| Crystal | Symmetry | Theory | Electron mean free path at 300 K [nm] |
|---|---|---|---|
| TiTa2B4 | Immm | phonons alone in PBEsol, at 300 K | 20.8 |
| trigonal MgHf$_2$N$_3$ | P$\bar{3}$m1 | phonons alone in PBEsol, at 300 K | 4.7 |
| trigonal Y$_2$PI$_2$ | P$\bar{3}$m1 | phonons alone in PBEsol, at 300 K | 11.3 |
| hexagonal SrPtSb | P$\bar{6}$m2 | phonons alone in PBEsol, at 300 K | 5.8 |
| tetragonal Hf$_2$CuSb$_3$ | P$\bar{4}$m2 | phonons alone in r2SCAN, at 300 K | 4.7 |
| tetragonal LaTcSi | P4/nmm | phonons alone in PBEsol, at 300 K | 3.4 |
| hexagonal PtPb | - | phonons alone in PBEsol, at 300 K | 7.4 |
| KCu2S2 | P-3m1 | phonons alone in PBEsol, at 300 K | 6.3 |
| ScNiAl5 | P4/mmm | phonons alone in PBEsol, at 300 K | 16.7 |
| ScCu2Al | Fm-3m | phonons alone in PBEsol, at 300 K | 9.5 |
| MgPt2Cd | P4/mmm | phonons alone in PBEsol, at 300 K | 32.8 |
| tetragonal LiPd$_5$Se | P4/mmm | phonons alone in PBEsol, at 300 K | 10.9 |
| tetragonal LaAu$_2$Al$_2$ | P4/nmm | phonons alone in PBEsol, at 300 K | 4.7 |
| rhombohedral Li$_3$Cu$_2$P$_2$ | R$\bar{3}$m | phonons alone in PBEsol, at 300 K | 6.8 |
| Ti4InC2S | P-6m2 | phonons alone in PBEsol, at 300 K | 15.1 |
| hexagonal TcRh$_3$ | P6$_3$/mmc | phonons alone in PBEsol, at 300 K | 6.0 |